First-principles data

the reaction SiICH2CHCH2* → SiCH2CHCH2* + I* on Co/Si-terminated CoSi2(110); rev-vdW-DF2; Si–I distance in the transition state, breaking bond 3.62 Å; transition-state imaginary-mode wavenumber with immobile slab atoms, sign dropped 31 cm⁻¹; q_ads(TS), net Bader charge -1.19 e; ZPE difference between transition state and initial state -0.02 eV